Simulation summary

zinc zirconium nitride ZnZr₆N₄ (Cmcm), (130) surface plane by RPBE -> O adsorption energy (RPBE) -2.687 eV
lanthanum tin telluride La₄SnTe₃ (Pm3̄m) by r2SCAN+rVV10 -> elastic shear modulus 30 GPa, Young's modulus of elasticity 77 GPa
YZr4N6 (Cmcm), dilute Ti solute by DFT-r2SCAN -> enthalpy of dissolution per Ti atom -2.51 eV, dissolution energy of titanium at saturation 0.35 eV, relaxation volume of the Ti solute -4.9 Å^3
Ni₂TiSn intermetallic (Fm3̄m), (111) surface plane, non-spin-polarized by DFT-r2SCAN -> surface energy 1.79 J/m^2
CaVSi₂O₆ (C2/c), neutral silicon vacancy (Vac_Si), under silicon-rich conditions by r2SCAN+U -> formation enthalpy 4.32 eV
nickel tin telluride Ni₆SnTe₂ (I4mm) by DFT-r2SCAN (remark: the magnetic order is undecided) -> maximum local magnetic moment 0.15 Bohr magnetons, magnetization 0.02 T, abs((N_↑ − N_↓)/(N_↑ + N_↓)) at EF 11 %, energy by which FM order is favored over the best competing order 0.0 meV per magnetic atom
cubic Laves phase ZrW₂ by RPBE -> Cl adsorption energy (RPBE) -2.50 eV
Ba₅P₂O₂ (Ima2) by DFT-HSE06 -> calculated E_gap 1.86 eV
scandium carbide Sc₂C (P3̄m1), (011̄2) surface plane by r2SCAN+rVV10 -> vacuum work function 3.21 eV
Sc5Ti3N8 (R-3m) by DFT-r2SCAN -> surface energy of the most stable facet and termination in the N-rich limit 1.33 J/m^2, work function of the most stable termination of the lowest-energy surface in the N-rich limit 2.23 eV
RbHg(NO₃)Cl₂ (P6₃/mmc) by DFT-HSE06 -> calculated smallest valence-to-conduction band separation at the same k-point 5.12 eV
LiSi₂As₃ (Cc) by r2SCAN+rVV10 -> elastic shear modulus 33 GPa, Young's modulus of elasticity 84 GPa
scandium titanium oxide Sc₂Ti₂O₇ (C2/m) by r2SCAN+D4 -> theoretical density 3.46 g/cm^3, signed distance to the hull of all other phases (positive above) 15 meV/atom
La4MgSi3O13 (P63) by DFT-r2SCAN -> magnetic moment 0.00 Bohr magnetons per atom
Cu2HgGeTe2Se2 (C2) by HSE06+D3 -> formation energy from the elements -0.23 eV per atom
ErBi₂O₄Cl (P4/mmm) by DFT-r2SCAN -> theoretical density 8.61 g/cm^3, signed distance to the hull of all other phases (positive above) -73 meV/atom